Computed values

MoSi2 in I4/mmm, tetragonal, randomly distributed Mo vacancies, 5.8 per 100 lattice sites, or 17% of the Mo sites by PBEsol => closest Mo···Mo contact 3.10 Å, smallest separation between any molybdenum atom and its nearest silicon neighbour 2.48 Å, closest Si···Si contact 2.33 Å
TaC in Fm-3m, randomly placed Mo atoms on Ta sites, 2.9 per 100 lattice sites, or 6% of the Ta sites by PBEsol => closest Mo···Mo contact 2.92 Å, smallest separation between any molybdenum atom and its nearest tantalum neighbour 3.01 Å, smallest separation between any molybdenum atom and its nearest carbon neighbour 2.14 Å, closest Ta···Ta contact 3.07 Å, smallest separation between any tantalum atom and its nearest carbon neighbour 2.16 Å, closest C···C contact 3.09 Å
MoAl5 in R-3c, rhombohedral, randomly distributed Al_Mo substitutional defects, 6.2 per 100 lattice sites, or 38% of the Mo sites by PBEsol => closest Mo···Mo contact 4.83 Å, smallest separation between any molybdenum atom and its nearest aluminum neighbour 2.67 Å, closest Al···Al contact 2.69 Å